{"formula": "Zr3SSe5", "sg": "Cm", "xc": "r²SCAN+rVV10", "mean distance d_avg of the 6 nearest atoms from the Zr site [Å]": 2.672}
{"formula": "ordered ZrSSe₀.₅Te₀.₅", "sg": "P2₁/m, no. 11", "xc": "PBEsol", "mean distance d_avg of the 6 nearest atoms from the Zr site [Å]": 2.666}
{"formula": "ordered Hf₀.₅Zr₀.₅S₁.₂₅Se₀.₇₅", "sg": "Pm, no. 6", "xc": "HSE06+D3", "mean distance d_avg of the 6 nearest atoms from the Zr site [Å]": 2.606}
{"formula": "ZrSnS2Se2", "sg": "Cm", "xc": "r²SCAN+D3(BJ)", "mean distance d_avg of the 6 nearest atoms from the Zr site [Å]": 2.645}
{"formula": "ZrTaSnS₆", "sg": "Cm, no. 8", "xc": "r²SCAN+rVV10", "mean distance d_avg of the 6 nearest atoms from the Zr site [Å]": 2.566}
{"formula": "ordered Ti₀.₅Zr₀.₅O₂", "sg": "C2/m, no. 12", "xc": "r2SCAN", "mean distance d_avg of the 6 nearest atoms from the Zr site [Å]": 2.114}
{"formula": "ZrTeS₄", "sg": "P2/m, no. 10", "xc": "r²SCAN+D3(BJ)", "mean distance d_avg of the 6 nearest atoms from the Zr site [Å]": 2.578}
{"formula": "NbZrPt2S8", "sg": "C2/m", "xc": "r²SCAN+rVV10", "mean distance d_avg of the 6 nearest atoms from the Zr site [Å]": 2.556}